InAgCl₄ in C2/m, keeping the AuInCl₄ lattice / PBE+D3(BJ) / mean distance to the nearest neighbour: 2.568 Å / mean distance from the Ag site to its 4 nearest neighbours: 2.711 Å
BiTi₂LaO₆ in R32, ε_biax = +0.8% in the (0001) plane / DFT (PBEsol) / density of states within about 0.2 eV of the Fermi level: 0.375 states/eV per atom / energy relative to the unstrained cell: 1.026 meV/atom / mean in-plane stress, positive in tension: 2.021 GPa
InGaSeTe in R3m / r2SCAN+D3(BJ) (remark: doubtful: it includes the strain energy of another functional's geometry) / energy of formation: -0.54 eV/atom
Al₄Ga₄N₇As in Pm, +0.8% uniaxial deformation along [100] / PET-OMat-S (machine-learned potential) / energy relative to the unstrained cell: 0.601 meV/atom / uniaxial stress, positive in tension: 1.945 GPa
Bi₇Cs₃Se₁₂ in Cm, +2% uniaxial deformation along [100] / DFT (PBEsol) / mean electron mass: 0.21 m_e
CrAgSeTe in R3m, ε_biax = +1.5% in the (0001) plane / DFT (PBEsol) / net moment: 0.75 μB/atom
Zr₂GeSiO₈ in I4̄ / DFT (PBE) (remark: doubtful) / hole mass (harmonic mean over directions): 1.511 m_e
GaN, ε_biax = +3% in the (112̄0) plane / DFT (PBEsol) (remark: doubtful) / mean in-plane stress, positive in tension: 10.80 GPa